Calculated properties

r2SCAN run on Sr₅Ti₅O₁₃ (space group P4/m) (remark: the magnetic order is undecided) finished: total magnetic moment per atom = 0.17 μB/atom
r2SCAN+rVV10 run on KTm₂Cu₃Se₅ (space group Cmcm) (remark: 4f moments left out) finished: total magnetic moment per atom = 0.00 μB/atom
r2SCAN run on Ta₂V₃Si (space group P6₃/mmc) finished: total magnetic moment per atom = 0.00 μB/atom
r2SCAN run on Ba₈Mn₈O₂₁ (space group Pm) finished: total magnetic moment per atom = 0.00 μB/atom
r2SCAN run on Ba₃Gd₂O₇ (space group I4/mmm) (remark: the magnetic order is undecided) finished: total magnetic moment per atom = 1.00 μB/atom
r2SCAN+U+rVV10 run on CuMo2O7 (space group P2/c) finished: total magnetic moment per atom = 0.00 μB/atom
r2SCAN run on Ag2HgSiSe4 (space group I-42m) finished: total magnetic moment per atom = 0.00 μB/atom
r2SCAN+U+rVV10 run on Mn3(SeO3)4 (space group P21/c) finished: total magnetic moment per atom = 0.00 μB/atom
r2SCAN run on GaAl₂P₃ (space group Cc) finished: total magnetic moment per atom = 0.00 μB/atom
r2SCAN run on cubic lanthana finished: total magnetic moment per atom = 0.00 μB/atom
r2SCAN run on Zr₄TiN₅ (space group I4/m) finished: total magnetic moment per atom = 0.00 μB/atom
PBEsol run on Ti₄SiN₃ (space group P6₃/mmc) finished: total magnetic moment per atom = 0.00 μB/atom
r2SCAN run on M'-erbium tantalate (remark: 4f moments left out) finished: total magnetic moment per atom = 0.00 μB/atom
HSE06 run on nickel orthosilicate spinel finished: total magnetic moment per atom = 0.00 μB/atom
r2SCAN run on NaBC (space group P63/mmc) finished: total magnetic moment per atom = 0.00 μB/atom
r2SCAN run on Hf₃Al₄C₆ (space group R-3m) finished: total magnetic moment per atom = 0.00 μB/atom
r2SCAN run on potassium tetrafluoroindate (KInF₄) (space group Cmcm) finished: total magnetic moment per atom = 0.00 μB/atom
r2SCAN run on CaCo3Si2 (space group Imma) finished: total magnetic moment per atom = 0.00 μB/atom
r2SCAN run on antiperovskite Mg₃AsN (space group Pm-3m) finished: total magnetic moment per atom = 0.00 μB/atom
r2SCAN run on CoSeS (space group Pmn2₁) finished: total magnetic moment per atom = 0.33 μB/atom
r2SCAN run on Li₂SnTe₃ (space group Cc) finished: total magnetic moment per atom = 0.00 μB/atom
r2SCAN run on MgCu6Al6 (space group Immm) finished: total magnetic moment per atom = 0.00 μB/atom
r2SCAN run on YNiSn₃ (space group Pbcm) finished: total magnetic moment per atom = 0.00 μB/atom
r2SCAN run on SnSiO₄ (space group I-4) finished: total magnetic moment per atom = 0.00 μB/atom